Calculated properties

Mg₄HfN₄ [P-43m, cubic]
functional: TPSS
hole effective mass m_h* harmonically averaged over directions: 1.201 m_e